| compound | case | theory | remark | result |
|---|---|---|---|---|
| *MoF5 + *SiCl3 → *MoF4 + *SiCl3F on Si-terminated tetragonal-phase MoSi2(112) | - | harmonic transition-state theory on rev-vdW-DF2 | this method missed its lab check on barriers; a lower path, on which other bonds change too, may exist; further bonds break past the saddle | log10 of the forward rate constant in s⁻¹ (200 °C, per site at unit coverages) 3.7; log10 of the forward rate constant in s⁻¹ (300 °C, per site at unit coverages) 5.3; log10 of the forward rate constant in s⁻¹ (400 °C, per site at unit coverages) 6.4; log10 of the backward rate constant in s⁻¹ (300 °C, per site at unit coverages) 6.8 |
| low-density non-crystalline InGaZnO4 (mass density 5.24 g/cm³) | O atom (bonded to 1 In and 3 Zn; to 1 In and 2 Zn without the defect; 3.68 Å from the defect) at interstitial H (charge +1; as a hydroxyl; nearest metals Zn at 2.6 Å, Zn at 2.6 Å, In at 2.8 Å, In at 2.9 Å and Ga at 3.2 Å) | r2SCAN | such values missed their lab check; a learned potential made the glass | quadrupole coupling C_Q of ¹⁷O 2.43 MHz; field-gradient asymmetry η 0.89 |
| the reaction Ni(Me-amd)2(g) + SiH2I2(g) → NiSi(s) + 2 HMe-amd(g) + I2(g) | HMe-amd: N,N'-dimethylacetamidine, Me-amd: N,N'-dimethylacetamidinate | r2SCAN+rVV10//rev-vdW-DF2 | this method missed its lab check, putting depositions too far uphill | electronic reaction energy -1.05 eV; reaction free energy with each gas at 1 bar (200 °C) -1.46 eV; reaction free energy with each gas at 1 bar (300 °C) -1.58 eV; reaction free energy with each gas at 1 bar (400 °C) -1.70 eV |
| gas-phase reaction SnH2(NH3) → SnH2 + NH3 | - | PBE0-D3(BJ) | - | Sn-N distance to the leaving ligand in the reactant 2.390 Å; total Wiberg-Mayer bond order to the leaving ligand 0.44; relaxed force constant of the bond that breaks 74 N/m; Bader charge on the leaving ligand in the reactant 0.11 e; electronic dissociation energy to unrelaxed fragments 98 kJ/mol |